Calculated properties

Within WC, YSe2 (Immm) is found to have a RI at 193 nm of 1.710 and an extinction coefficient κ (λ = 193 nm) of 2.216.